We ran r²SCAN on La7Rh3 in P63mc and found that its linear strain along a (%) per 1% increase in volume is 0.29 and its Δc/c_0 in percent at a ΔV/V_0 of 1% is 0.42. When positive charge carriers (holes) in SrPdF6 in R-3, rhombohedral is calculated with HSE06 with spin–orbit coupling (remark: The holes are so heavy that they may hop rather than move in bands, which the calculation assumes), the thermoelectric power at 600 K and a carrier density of 1e+18 cm⁻³ is 853 μV K⁻¹, the thermoelectric power at 600 K and a carrier density of 1e+19 cm⁻³ is 655 μV K⁻¹, the thermoelectric power at 600 K and a carrier density of 1e+20 cm⁻³ is 456 μV K⁻¹ and the thermoelectric power at 600 K and a carrier density of 1e+21 cm⁻³ is 257 μV K⁻¹.